According to B3LYP-D4/C-PCM with 12 explicit outer waters, [Ge(C7H4O3)(OH)3]- (solvent: water) (trigonal bipyramidal, singlet, ligand bound by 1 carboxyl O and 1 phenolic O; ligand, in any protonation state: salicylate) has a ⟨r(Ge–O_phenolic)⟩ of 1.837 Å, a mean germanium–carboxyl oxygen bond length of 1.958 Å, a mean Ge–OH bond distance of 1.817 Å, a number of solute–H···OH₂ hydrogen bonds to the outer waters of 3 and a number of solute–outer water hydrogen bonds with the solute as acceptor of 7.